Computed values

RPBE on r2SCAN geometries gives the recoil ejection of MoS from the surface of clean Mo(110) + 4.8 S/nm² (MoS incl. shared ligands, outward surface-normal kick, 10 Mo-Mo, 1 Mo-S, 2 S-Mo surface bonds, Mo 1.74 Å below the top atom, 0.84 nm² cell, 0 K) (remark: the same calculation in r2SCAN missed its lab check on differences between elements' cohesive energies) a single-point removal energy of neutral MoS with no geometry optimization of 9.20 eV.